{"formula": "rhombohedral Pd₇P₃", "sg": "R3̄", "case": "r2SCAN structure", "xc": "PBEsol", "ballistic conductance per area (across the (0001) plane) [×10¹⁵ S/m²]": 0.331, "ballistic conductance per area (across the (10-10) plane) [×10¹⁵ S/m²]": 0.328, "ballistic conductance per area (across the (11-20) plane) [×10¹⁵ S/m²]": 0.324, "ballistic conductance per area (across the (10-11) plane) [×10¹⁵ S/m²]": 0.332}
{"formula": "Si(100)-(2×1), with one H on each dimer atom", "case": "band of the Si-H stretch of SiH bonded to three Si (2 modes per cell) at the reacting site before the step Si-H* + HfI4 → Si-HfI3* + HI, 1.2 nm² cell", "xc": "PBEsol", "harmonic wavenumber (intensity-weighted mean) [cm-1]": 2095}